crystal	system	theory	remark	result
gas-phase dissociation MnCp(CO)(NH3) → Mn(CO)(NH3) + Cp	-	B2GP-PLYP-D3(BJ)//ωB97X-D3(BJ)	not checked against measurements; a ground state's spin is unsure; spin-contaminated	dissociation energy at 0 K 3.34 eV
SiHI2 adsorbed on Si-terminated tetragonal MoSi2(112) precovered with 3.6 (Cp) per nm²	slab cell with a surface area of 1.65 nm²	rev-vdW-DF2	this method missed its lab check on clean surfaces; the layer rearranges into a higher form than its reference, and a lower one may exist; an adsorbed state may be short-lived; the search may have missed a lower arrangement of the layer; the clean surface's cell may differ in width	E_ads − E_ads(clean surface), positive if weaker 1.30 eV
diffusion of the pair of substitutional Mg and a vacancy on Si sites along the (112)[1-10] symmetric tilt grain boundary in C11b WSi2	-	r2SCAN	not checked against measurements	defect formation energy at the boundary minus that of the same defect in bulk WSi2 -2.07 eV
amorphous In-Zn-O with In:Zn = 1:2	Zn atom (with a share of the trapped electrons; neighbours O at 1.96, 2.01 and 2.04 Å; nearest metal In at 2.61 Å; 1.57 Å from the defect) at an O vacancy (charge 0; the missing O was bonded to 1 In and 3 Zn; nearest metals Zn at 1.6 Å, In at 1.6 Å, Zn at 2.2 Å, Zn at 2.8 Å and In at 3.3 Å)	r2SCAN	such values missed their lab check; a learned potential made the glass; it may ionize in a larger cell	⁶⁷Zn quadrupole coupling C_Q (eQV_zz/h) 12.8 MHz; quadrupolar asymmetry 0.82